Computed values

Within PBEsol, chalcopyrite BeCN2 [I-42d] is found to have a formation enthalpy of -0.6 eV atom⁻¹. NaLiNb2Se4 [P-3m1] was studied in mBEEF, where its formation enthalpy equals -1.1 eV atom⁻¹. Sc2MnCo3 [Cmmm] was studied in r²SCAN (remark: doubtful: it includes the strain energy of another functional's geometry), where its formation enthalpy equals -0.2 eV atom⁻¹. Within HSE06, In3NAsSb [Cm] (Cm order with 67% unlike pairs) (remark: doubtful: it includes the strain energy of another functional's geometry) is found to have a formation enthalpy of 0.1 eV atom⁻¹.